Computed values

orthorhombic Li5TlB4 [Pmm2]
functional: DFT (r2SCAN)
formation energy from the elements: -0.22 eV atom⁻¹

trigonal ThZn2C2 [P-3m1]
functional: DFT (r2SCAN)
magnetization M: 0.00 Bohr magnetons per atom